Calculated properties

PET-OMat-S+D3(BJ) (machine-learned potential) gives hexagonal lithium chloride (LiCl) (space group No. 194) an enthalpy of formation of -2.1 eV per atom. In experiments on LiCl (cubic, Fm-3m), the formation enthalpy is -408.4 kJ/mol (298 K).

rev-vdW-DF2 gives SnGeO4 (space group I41md) (remark: doubtful: it includes the strain energy of another functional's geometry) an enthalpy of formation of -1.8 eV per atom.